DFT results

Ca2CuO4 (I4/mmm), in the Sr2CuO4 lattice by HSE06 → lowest Γ-point phonon frequency excluding acoustic modes (imaginary reported as negative) 61.12 cm^-1
RbLiS (P4/nmm) by PET-OMAD-S (machine-learned potential) → elastic stiffness coefficient c44 13.78 GPa, Hill-averaged Poisson ratio 0.227, longitudinal sound velocity vl (polycrystalline) 4.056 km s⁻¹, transverse elastic wave velocity in the polycrystal 2.412 km s⁻¹, elastic Debye temperature θD 280.1 K
Ba3SrPb2S8 (C2), on the lattice of Ba3SrSn2S8 by PBEsol (remark: without LO-TO splitting) → highest-frequency Γ mode without LO–TO splitting 306 cm^-1
MgAg3 (Pmmm) by optB88-vdW → electronic density of states near the Fermi level (within about 0.2 eV) 0.291 states/eV per atom, ⟨vF⟩ 11.10 10⁵ m/s
FeScF6 (R-3) by r2SCAN → crystal density 3.187 g/cm^3, mean NN distance 1.943 angstrom, unit cell dimension c 13.71 angstrom, mean distance between the scandium site and the 6 closest atoms 2.017 angstrom
BaGa (Cmcm) by optB88-vdW → cell volume per atom 34 Å³/atom
SnTeHBr (R3m) by r2SCAN+D3(BJ) → theoretical bandgap 0.0 eV
TiTaAlN (P-6m2) by PET-MAD-S 1.6 (machine-learned potential) → lowest Γ-point phonon frequency excluding acoustic modes (imaginary reported as negative) 67.24 cm^-1
Ba2Ni2Pt (P-3m1) by PBEsol → electronic density of states near the Fermi level (within about 0.4 eV) 0.881 states/eV per atom, Hill-averaged shear modulus GH 11.24 GPa, modulus of elasticity (Hill average) 30.35 GPa, elastic stiffness coefficient c11 112.0 GPa, elastic stiffness coefficient c12 51.38 GPa, elastic stiffness coefficient c13 5.93 GPa
Y2CuAl3 (Cm) by r2SCAN → E_f -0.5 eV per atom
VFeCoGa (F-43m), -1.6% (001) biaxial strain by r2SCAN → magnetic moment per atom 0.3 Bohr magnetons per atom
SrCdIn (C2/m) by HSE06 → electronic density of states near the Fermi level (within about 0.2 eV) 0.361 states/eV per atom
CdPb3S3Se (Pmmm) by HSE06 → me* 0.28 m_0
Ba4Hf3O10 (I4/mmm), at 2 gigapascals by PBEsol → cell volume per atom 15 Å³/atom
Na3TaSSe3 (R3m) by SG4 (remark: doubtful) → directionally averaged hole effective mass (harmonic mean) 4.214 m_0
NaNbTe2 (P-6m2) by PBEsol → lowest Γ-point phonon frequency excluding acoustic modes (imaginary reported as negative) 95.68 cm^-1